According to r²SCAN, InNSc [P3m1, no. 156] has a calculated density of 6.18 g cm⁻³, a formation energy with respect to competing phases of 373 meV atom⁻¹, a cohesive energy per atom of 4.82 eV per atom and a density of states at the Fermi energy of 0.42 per eV per atom.